In the lab, GeO2 (P42/mnm) shows a band gap of 4.6 eV (rutile). With DFT-PBE, we obtain for tetragonal GeO$_2$ a computed band gap of 1.1 eV.

Calculations on zinc substituting for iron in L12 FePd$_3$ (space group Pm$\bar{3}$m, no. 221) (1 in every 8 substituted) with LDA (VWN) yield a density of states within about 0.4 eV of the Fermi level of 1.035 states/eV per atom, a spin polarisation near the Fermi level of -38.12 %, a net spin moment of the cell of 29.13 μB and a largest spin moment on one atom of 3.257 μB.

With DFT-r2SCAN, we obtain for neutral zirconium on the mercury site (site 1 of 2) in Hg$_6$ScZr (space group P$\bar{6}$m2, no. 187) (24 atoms per supercell) a mean outward shift of the defect site's first shell of neighbours of -0.020 Å and a largest shift of a host atom of 0.188 Å.

Calculations on GeSiO$_4$ (space group C222$_1$, no. 20) with DFT-PBE yield a lattice constant a of 7.181 Å, a lattice constant b of 7.190 Å and a lattice constant c of 7.114 Å.

With DFT-PBEsol, we obtain for NiPt$_3$Co$_2$ (space group C2/m, no. 12) a computed band gap of 0.0 eV.

Calculations on a neutral Ga vacancy (site 2 of 2) in defect chalcopyrite HgGa2Se4 (space group I-4) (35-atom cell) with DFT-PBEsol yield a net spin moment of the cell of 0.998 μB and a largest spin moment on one atom of 0.125 μB.

Calculations on the (001) face of IrO$_2$ (space group P4$_2$/mnm, no. 136) (6.3 Å thick) with DFT-PBEsol yield a mean distance to the nearest neighbour of 1.909 Å, a distance between the film's outermost nuclei of 4.822 Å and a shortest distance between two atoms of 1.885 Å.

Calculations on SiGe3N4O2 (space group P1) with DFT-PBEsol yield a transverse speed of sound in a polycrystal of 4.016 km/s and an elastic Debye temperature of 556.2 K.

Calculations on InGaAlAs3 (space group Imm2) with DFT-PBE yield a mean electron mass of 0.04 m_e.

With DFT-PBEsol, we obtain for the (001) face of fcc Cu (8.9 Å thick) a mean distance to the nearest neighbour of 2.500 Å, a distance between the film's outermost nuclei of 7.077 Å and a shortest distance between two atoms of 2.493 Å.

With DFT-PBEsol, we obtain for the (11-20) surface of Hg2SSe (space group P3m1) (4.3 Å film) a mean distance to the nearest neighbour of 2.461 Å, a distance between the film's outermost nuclei of 2.710 Å and a shortest distance between two atoms of 2.422 Å.

Calculations on the (11$\bar{2}$0) face of WC-type NbN (space group P$\bar{6}$m2, no. 187) (5.9 Å thick) with DFT-PBE yield a mean distance to the nearest neighbour of 2.115 Å, a distance between the film's outermost nuclei of 4.228 Å and a shortest distance between two atoms of 2.053 Å.

Calculations on tantalum substituting for strontium in C15 Pt$_2$Sr (1 in every 8 substituted) with DFT-r2SCAN yield a density of states within about 0.4 eV of the Fermi level of 0.550 states/eV per atom.

With DFT-r2SCAN, we obtain for SnGeSi$_6$O$_{16}$ (space group C2/m, no. 12) a volume of 8 Å³/atom.

Calculations on the (11$\bar{2}$0) face of GaAlP$_2$ (space group P3m1, no. 156) (5.8 Å thick) with DFT-PBE yield an ionization energy of 5.7 eV.

Calculations on HfTiS4 (space group P21212) with WC yield an energy of formation of -1.5 eV/atom.